[DD-PBE0 on HSE06 geometries] GaN, (As_N + V_N) complex, charge 0, spin 1/2, about Cs symmetry, nucleus: Ga with 3 N at 1.94 to 1.99 Å, with the most spin, mean of 2 alike (remark: the isotropic part lacks core polarization): A_iso(⁶⁹Ga) = 748 MHz, dipolar hyperfine coupling T(⁶⁹Ga) (A∥ = A_iso + 2T) = 36.4 MHz
[hybrid DFT (HSE06)] β-Ga2O3 (C2/m), N on O's site, charge 0, spin 1/2, on the O site with 3 Ga at a mean 1.87 Å, about Cs symmetry, nucleus: Ga with 3 O at 1.84 to 1.87 Å and 1 N at 1.88 Å, 1.88 Å from the atom with the most spin, mean of 2 alike (remark: the isotropic part lacks core polarization): A_iso(⁶⁹Ga) = -125 MHz, dipolar hyperfine coupling T(⁶⁹Ga) (A∥ = A_iso + 2T) = 3.02 MHz
[hybrid DFT (HSE06)] monoclinic InGaZnO4 (No. 10), point defect V_Zn, Ga and Zn ordered in rows, charge +1, spin 1/2, about C1 symmetry, nucleus: Ga with 5 O at 1.86 to 2.07 Å, 2.88 Å from the atom with the most spin (remark: the state is in doubt; the isotropic part lacks core polarization): A_iso(⁶⁹Ga) = -30.9 MHz, dipolar hyperfine coupling T(⁶⁹Ga) (A∥ = A_iso + 2T) = 0.55 MHz